formula  symmetry  case  method  result
Al4CO4  Cmc21  +1.5% uniaxial strain along [001]  r²SCAN  conduction-band effective mass 0.39 m_e
Al<sub>3</sub>Au<sub>5</sub>  No. 123  -  MACE-MPA-0 (machine-learned potential)  VRH shear modulus G 25.92 GPa; polycrystalline Young's modulus (Hill) 73.05 GPa; C11 151.1 GPa; C12 115.1 GPa; C13 123.5 GPa; C33 193.0 GPa
CaPPd  No. 194  -  vdW-DF-cx  atomic volume 20 A^3/atom
Li6H2ClF3  Cm  -  HSE06  calculated electronic band gap 5.4 eV